Simulation summary

| compound | space group | theory | vt (polycrystal) [km/s] | θD from elastic constants [K] |
|---|---|---|---|---|
| WCu5 | #155 | GGA-PBEsol | 2.001 | 292.5 |
| Cs4TlI3Cl2 | P1 | GGA-PBEsol | 1.088 | 99.79 |
| ordered GdNiGe0.5Si0.5 | #187 | GGA-PBEsol | 1.809 | 231.0 |
| Y2ScAlO6 | #12 | GGA-PBEsol | 3.865 | 576.1 |
| BaCaNb2B8 | Immm | PET-MAD-S 1.6 (machine-learned potential) | 5.198 | 760.1 |
| Nb2V4N3 | #5 | PET-OMat-S (machine-learned potential) | 3.930 | 576.2 |
| CaMg7 | #187 | PET-OMAD-S (machine-learned potential) | 2.814 | 322.6 |
| ordered Y2Se2.5S0.5 | #2 | PET-OMat-S (machine-learned potential) | 2.461 | 266.4 |
| TaAg2 | #63 | GGA-PBEsol | 1.943 | 254.3 |
| BiSbAlS4Cl | #8 | rVV10 | 2.145 | 249.8 |
| B2AlP2As | #119 | GGA-PBEsol | 5.079 | 678.1 |
| CuAg3Ge2Se2Te4 | #1 | GGA-PBEsol | 1.575 | 175.4 |